Simulation summary

* SnGe5C2 [Cmm2]: PBEsol distance from germanium to the furthest atom in its first coordination sphere 2.527 angstrom
* Ge2SSe3 [Cm, no. 8], -3.6% biaxial strain parallel to (001): r2SCAN+D3(BJ) distance from germanium to the furthest atom in its first coordination sphere 2.353 angstrom, strain component in the direction normal to (001) 1.347 %
* Cu2GeTe3 [Imm2], -0.75% uniaxial strain along [001]: r2SCAN distance from germanium to the furthest atom in its first coordination sphere 2.710 angstrom, mean strain normal to the load axis 0.289 %
* Bi2GeO5 [Cmc21], +1.5% biaxial strain in the (100) plane: r2SCAN distance from germanium to the furthest atom in its first coordination sphere 1.797 angstrom, strain component in the direction normal to (100) -1.036 %
* CaGe2O5 [P-1], -1% biaxial strain in the (100) plane: HSE06 distance from germanium to the furthest atom in its first coordination sphere 1.967 angstrom, strain component in the direction normal to (100) 0.542 %
* Mg2SnGeN4 [Pmn21], -1.5% uniaxial strain along [100]: r2SCAN distance from germanium to the furthest atom in its first coordination sphere 1.874 angstrom, mean strain normal to the load axis 0.361 %
* zirconium germanate [Cmmm, no. 65], P = 4 GPa: HSE06 distance from germanium to the furthest atom in its first coordination sphere 1.946 angstrom, ΔV/V -1.653 %
* Ge3Si7 [Imm2], -0.5% uniaxial strain along [010]: HSE06 distance from germanium to the furthest atom in its first coordination sphere 2.432 angstrom, mean strain normal to the load axis 0.099 %